{"formula": "cubic MoMnCoAl", "sg": "No. 215", "xc": "PBE", "mean atomic volume [Å³ per atom]": 12.7}
{"formula": "tetragonal Mg2ZnCdO4", "sg": "No. 115", "case": "uniaxial strain ∥ [110]: -1%", "xc": "PET-OMat-S (machine-learned potential)", "mean atomic volume [Å³ per atom]": 13.3}
{"formula": "trigonal Mo2Ru2CP3", "sg": "No. 156", "case": "(0001) biaxial strain, ε = +2.25%", "xc": "PBE", "mean atomic volume [Å³ per atom]": 13.7}
{"formula": "trigonal InGa3Se3S", "sg": "No. 156", "case": "(0001) biaxial strain, ε = -1.6%", "xc": "PBE+D3(BJ)", "mean atomic volume [Å³ per atom]": 24.1}